First-principles data

## WBe4C3 (P63/mmc, hexagonal)
r²SCAN results
formation energy: -0.24 eV per atom

## Fe3Si2O8 (C2/m, monoclinic)
r²SCAN+U results
formation energy: -2.22 eV per atom